Formula; Space group; Theory; Result
Zn4Au4Y3; Immm, no. 71; DFT (r2SCAN); "shortest Au–Zn bond length 2.53 Å; shortest Y–Au bond length 3.10 Å"
AuRbS3; C2/c, no. 15; r2SCAN+rVV10; "nearest-neighbour spacing d(S–S) 2.10 Å; shortest Au–S bond length 2.29 Å; shortest Rb–S bond length 3.27 Å"
FeCrO4F; C2/c; r2SCAN+U; "shortest Cr–O bond length 1.64 Å; shortest Fe–F bond length 1.95 Å"
RaAc2F8; C2/m; DFT (r2SCAN); "shortest Ac–F bond length 2.46 Å; shortest Ra–F bond length 2.78 Å"
Hg2CsS2Br; Pmmn, no. 59; r2SCAN+rVV10; "shortest Hg–S bond length 2.34 Å; shortest Cs–S bond length 3.40 Å; shortest Hg–Br bond length 3.73 Å"
AgLuTe2; P-3m1, no. 164; r2SCAN+rVV10; "shortest Ag–Te bond length 3.01 Å; shortest Lu–Te bond length 3.02 Å"
MnGaSe3; C2/m; r2SCAN+rVV10; "shortest Ga–Se bond length 2.33 Å; shortest Mn–Se bond length 2.49 Å"
PtLa2O4; I4/mmm, no. 139; DFT (r2SCAN); "shortest Pt–O bond length 2.03 Å; shortest La–O bond length 2.38 Å"
Bi2CeRb3S6; C2/m, no. 12; r2SCAN+rVV10; "shortest Bi–S bond length 2.85 Å; shortest Ce–S bond length 2.87 Å; shortest Rb–S bond length 3.30 Å"
Zn5Co6Ti; P2/m, no. 10; DFT (r2SCAN); "shortest Co–Zn bond length 2.46 Å; shortest Ti–Co bond length 2.54 Å"
BaPd4Ge4; I4/m; DFT (r2SCAN); "shortest Pd–Ge bond length 2.50 Å; shortest Ba–Ge bond length 3.41 Å"
Ti2Sr5N6; C2/c, no. 15; DFT (r2SCAN); "shortest Ti–N bond length 1.89 Å; shortest Sr–N bond length 2.53 Å"
Au2Cu4Y3; C2/m, no. 12; DFT (r2SCAN); "nearest-neighbour spacing d(Cu–Cu) 2.39 Å; shortest Cu–Au bond length 2.56 Å; shortest Y–Cu bond length 2.97 Å"
Mg2K3SbO6; C2/m, no. 12; DFT (r2SCAN); "shortest Sb–O bond length 2.02 Å; shortest Mg–O bond length 2.15 Å; shortest K–O bond length 2.64 Å"
Ga2Co2YLa; P-3m1, no. 164; DFT (r2SCAN); "shortest Co–Ga bond length 2.48 Å; shortest Y–Ga bond length 3.02 Å; shortest La–Co bond length 3.24 Å"
In5Ru6Ta; Cmmm, no. 65; DFT (r2SCAN); "shortest Ta–Ru bond length 2.71 Å; shortest Ru–In bond length 2.74 Å"
In3Ba2Ge2; C2/m, no. 12; DFT (r2SCAN); "nearest-neighbour spacing d(Ge–Ge) 2.51 Å; shortest In–Ge bond length 3.00 Å; shortest Ba–Ge bond length 3.42 Å"
AgPt4Mg5; P4/mmm, no. 123; DFT (r2SCAN); "shortest Mg–Pt bond length 2.70 Å; shortest Mg–Ag bond length 2.92 Å"
K2Tl2SnCl6; C2/m; r2SCAN+rVV10; "shortest Sn–Cl bond length 2.85 Å; shortest K–Cl bond length 3.08 Å; shortest Tl–Cl bond length 3.16 Å"
RbSnI2Br; P21/m; r2SCAN+rVV10; "shortest Sn–Br bond length 2.66 Å; shortest Sn–I bond length 2.98 Å; shortest Rb–Br bond length 3.42 Å"
orthorhombic K3SbS4; -; r2SCAN+rVV10; "shortest Sb–S bond length 2.35 Å; shortest K–S bond length 3.10 Å"
Sn7Cu2Ca6; C2/m, no. 12; DFT (r2SCAN); "shortest Cu–Sn bond length 2.63 Å; nearest-neighbour spacing d(Sn–Sn) 2.88 Å; shortest Ca–Cu bond length 3.15 Å; shortest Ca–Sn bond length 3.25 Å"
InNi4Mg; F-43m, no. 216; DFT (r2SCAN); "nearest-neighbour spacing d(Ni–Ni) 2.40 Å; shortest Mg–Ni bond length 2.82 Å; shortest Ni–In bond length 2.82 Å"
PtCo5Mg2B2; P4/mbm, no. 127; DFT (r2SCAN); "shortest Co–B bond length 2.01 Å; shortest Co–Pt bond length 2.55 Å; shortest Mg–B bond length 2.57 Å"